DFT (PBEsol) run on Na3SbF6 (space group R3, #146) finished: conduction-band effective mass = 1.18 m₀
hybrid DFT (HSE06) run on NaLiSc2S4 (space group P3m1, #156), -1.5% (0001) biaxial strain finished: conduction-band effective mass = 0.72 m₀
r2SCAN+D3(BJ) run on C10H14MgN4O8 (space group P-1, #2), under an applied pressure of 1 GPa (remark: doubtful) finished: conduction-band effective mass = 2.60 m₀
AM05 run on CsLi2Cl3 (space group P-4m2, #115) finished: conduction-band effective mass = 0.44 m₀
hybrid DFT (HSE06) run on pyrite-type SiN2, uniaxially strained by +2.4% along [001] finished: conduction-band effective mass = 0.59 m₀
rVV10 run on C4Cl3CoO4Si (space group R3, #146), under an applied pressure of 3 GPa finished: conduction-band effective mass = 2.85 m₀
DFT (PBEsol) run on Ba3MoO6 (space group C2/m), +6.75% shear strain between [100] and [010] (remark: doubtful) finished: conduction-band effective mass = 0.82 m₀
r2SCAN+D4 run on C11H7N (space group P21), +0.75% biaxial strain in the (001) plane finished: conduction-band effective mass = 3.19 m₀
rev-vdW-DF2 run on Se (space group R-3, #148), under an applied pressure of 1.5 GPa (remark: doubtful) finished: conduction-band effective mass = 0.20 m₀
DFT (PBEsol) run on wurtzite AlAs (space group P63mc), +2% uniaxial strain along [0001], other dimensions held finished: conduction-band effective mass = 0.29 m₀; vs measured: unstrained AlAs (F-43m): electron mass 0.71 m_e (low temperature)
rev-vdW-DF2 run on HfSn4Se10 (space group P-3m1, #164), +0.5% (0001) biaxial strain finished: conduction-band effective mass = 0.38 m₀
DFT (PBEsol) run on Ba2Mg2Sb3 (space group C2/m, #12), uniaxially strained by +1% along [001] (remark: doubtful: the gap is so narrow that the bands may be inverted) finished: conduction-band effective mass = 0.39 m₀
DFT (PBEsol) run on Al5B2P2As5 (space group R3m, #160) (remark: doubtful: the gap is so narrow that the bands may be inverted) finished: conduction-band effective mass = 0.26 m₀
TASK run on high-pressure clinoenstatite (MgSiO3), +3.6% [001]/[010] shear strain finished: conduction-band effective mass = 0.46 m₀
TASK run on IrAsTe (space group Pca21, #29), uniaxially strained by -0.75% along [010] finished: conduction-band effective mass = 0.87 m₀
HSE06+D3(BJ) run on C4H5N2O3P (space group P21/c, #14), under an applied pressure of 3 GPa finished: conduction-band effective mass = 2.02 m₀
DFT (LDA) run on SrCF (space group C2/m, #12) finished: conduction-band effective mass = 0.84 m₀
r2SCAN+rVV10 run on Y3AsO6 (space group R-3, #148) finished: conduction-band effective mass = 2.75 m₀
DFT (r2SCAN) run on Pb4GaTaO8 (space group Cmmm) finished: conduction-band effective mass = 0.37 m₀
r2SCAN+SOC run on Li3AuI4 (space group Amm2) finished: conduction-band effective mass = 0.26 m₀
DFT (PBEsol) run on AgInSe2 (space group P42/m, #84) (remark: doubtful: it relaxed to a cell whose proportions differ from the given one's by over 8%) finished: conduction-band effective mass = 0.40 m₀
hybrid DFT (HSE06) run on MgBeZn4S6 (space group Cm, #8), uniaxially strained by -2% along [100] finished: conduction-band effective mass = 0.24 m₀
DFT (r2SCAN) run on MgZn5S6 (space group C222, #21), uniaxially strained by -3% along [001] finished: conduction-band effective mass = 0.21 m₀
DFT (PBEsol) run on Cs2Rb2HgSb2 (space group R-3m, #166), -1% (0001) biaxial strain finished: conduction-band effective mass = 0.27 m₀
DFT (PBEsol) run on Cd2ZnWO6 (space group P21/c, #14) finished: conduction-band effective mass = 0.69 m₀
HSE06+D3(BJ) run on C9H4Cl3IO (space group P-1, #2), under an applied pressure of 1.5 GPa (remark: doubtful) finished: conduction-band effective mass = 2.08 m₀
DFT (PBEsol) run on Sr2La2NiW2O12 (space group R-3m, #166) finished: conduction-band effective mass = 2.28 m₀
TASK run on zincblende BeSe finished: conduction-band effective mass = 0.34 m₀
vdW-DF run on GaBr2I (space group C2/m), on the lattice of ScBr2I finished: conduction-band effective mass = 0.41 m₀
MGGAC run on C5H11NO2 (space group P21/c), at 2 GPa (remark: doubtful) finished: conduction-band effective mass = 3.49 m₀
DFT (LDA) run on CH7N3O3 (space group P21/c, #14) (remark: doubtful) finished: conduction-band effective mass = 8.88 m₀
MGGAC run on C5H8N4O4 (space group Cc, #9), under an applied pressure of 2 GPa finished: conduction-band effective mass = 3.62 m₀